Simulation summary

r²SCAN gives LiNdTiO4 in P4/nmm, #129 a bulk modulus of 135 GPa.
r²SCAN gives Ti4V in P-1 a bulk modulus of 111 GPa.
r²SCAN predicts that Zr2IrAl3 in R-3m has a bulk modulus of 155 GPa.
r²SCAN predicts that Ti2CoGa2 in I4_1/amd, #141 has a bulk modulus of 140 GPa.
r²SCAN gives FeHf8Te6 in Pmmn a bulk modulus of 66 GPa.
r²SCAN gives TbNb6Sn6 in P6/mmm, #191 a bulk modulus of 126 GPa.
r²SCAN gives Sc8CN3S3 in R-3m, #166 a bulk modulus of 133 GPa.
r²SCAN gives ordered Sn0.5Ge0.5F3 in C2/m, #12 a bulk modulus of 28 GPa.
r²SCAN predicts that GdPtGe2 in Immm, #71 has a bulk modulus of 121 GPa.
r²SCAN predicts that NdCoGa in Pnma, #62 has a bulk modulus of 71 GPa.
r²SCAN predicts that NdRu4P12 in Im-3 has a bulk modulus of 175 GPa.
r²SCAN predicts that Mn4GeSe8 in R-3m, #166 has a bulk modulus of 39 GPa.
r²SCAN gives kyawthuite (bismuth antimonate) a bulk modulus of 123 GPa.
r²SCAN gives La5CS4 in I4/m a bulk modulus of 84 GPa.
r²SCAN+rVV10 gives bayerite alumina trihydrate a bulk modulus of 63 GPa. As measured, Al(OH)3 (phase not stated) has a bulk modulus of 49 GPa.
r²SCAN predicts that Ti6In2N in I4/mmm, #139 has a bulk modulus of 134 GPa.
r²SCAN+rVV10 predicts that BaRhGe in P4/nmm, #129 has a bulk modulus of 32 GPa.
r²SCAN predicts that YTiF7 in P2_1/c, #14 has a bulk modulus of 57 GPa.
r²SCAN predicts that MgNiAu2 in I-4m2, #119 has a bulk modulus of 137 GPa.
r²SCAN+rVV10 gives Th3Bi4 in I-43d a bulk modulus of 77 GPa.
r²SCAN+rVV10 predicts that Rb6Sn2S7 in P2_12_12_1, #19 has a bulk modulus of 20 GPa.
r²SCAN predicts that Zr5Ti in Amm2, #38 has a bulk modulus of 97 GPa.
r²SCAN gives Y3IrAl3Si2 in P-62m a bulk modulus of 106 GPa.
r²SCAN+rVV10 predicts that SrAl2Se2S2 in Cccm, #66 has a bulk modulus of 40 GPa.